AlZr₂Si₂ (Immm, orthorhombic), (100) surface plane, 5.8 Å thin film by r2SCAN+SOC -> work function φ 4.3 eV
LaNa₂KCl₆ (R3, rhombohedral), neutral missing Cl atom (site 2 of 2), 30-atom supercell by BLYP -> total spin moment per cell 0.963 Bohr magnetons, largest local spin magnetic moment μ_spin 0.245 Bohr magnetons
WMnN₂ (P6₃/mmc, hexagonal), neutral missing W atom, 32-atom supercell by rVV10 -> density of states within about 0.4 eV of the Fermi energy 0.519 states/eV per atom, spin polarisation of the electronic states near the Fermi level -15.15 %, largest local spin magnetic moment μ_spin 2.070 Bohr magnetons
InNa₃Cl₆ (R3̄, rhombohedral), substitutional Te impurity at the Cl site, substituted fraction x = 1/18 by DFT-r2SCAN -> total spin moment per cell 1 Bohr magnetons, largest local spin magnetic moment μ_spin 0.484 Bohr magnetons
AlGaSb₂ (C222, orthorhombic), substitutional Te impurity at the Sb site, doped with 10% tellurium by DFT-r2SCAN -> density of states within about 0.4 eV of the Fermi energy 0.367 states/eV per atom
MgSO₄ (Pmn2₁, orthorhombic), neutral missing O atom (site 2 of 3), 24-atom supercell by DFT-HSE06 -> computed largest energy gap near the Fermi level 7.244 eV, computed energy of the lowest unoccupied state relative to the highest occupied state 7.244 eV
HgCu₂GeS₂Se₂ (Fmm2, orthorhombic) by DFT-HSE06 -> computed band gap 0.8 eV
Pb₇Pt₃ (Im3̄m, cubic) by PET-OMAD-S (machine-learned potential) -> volume 25 Å^3/atom
Sn₆SiGe₇ (R3m, rhombohedral) by SevenNet-l3i5+D3(BJ) (machine-learned potential) -> bulk modulus B 56 GPa
V₂CO (Cmcm, orthorhombic) by DFT-r2SCAN -> volume 9 Å^3/atom
Al₄CuNiCo₂ (P4mm, tetragonal), substitutional Mn impurity at the Ni site, substituted fraction x = 1/4 by DFT-PBEsol -> density of states within about 0.4 eV of the Fermi energy 0.442 states/eV per atom, total spin moment per cell 0.000 Bohr magnetons, largest local spin magnetic moment μ_spin 0.000 Bohr magnetons
La₄Te₃S (R3̄m, rhombohedral), (112̄0) surface plane, 10.9 Å thin film by N12 -> density of states within about 0.2 eV of the Fermi energy 1.335 states/eV per atom
AlMg₃Sr₄ (P4/mmm, tetragonal), (110) surface plane, 14.3 Å thin film by vdW-DF3-opt2 -> work function φ 3.0 eV
In₃Al₃PAs₅ (P1, triclinic) by DFT-HSE06 -> mixing energy relative to In₆PAs₅ and Al₆PAs₅ in the R3 structure 11.49 meV atom⁻¹
Cu₅Ni₄ (I4/mmm, tetragonal), (100) surface plane, 11.2 Å thin film by DFT-PBEsol -> density of states within about 0.2 eV of the Fermi energy 1.112 states/eV per atom, spin polarisation of the electronic states near the Fermi level -49.59 %, largest local spin magnetic moment μ_spin 0.605 Bohr magnetons
Co₅Ir₂Ru₃ (P3m1, trigonal) by optPBE-vdW (remark: doubtful: it includes the strain energy of another functional's geometry) -> heat of formation 0.1 eV/atom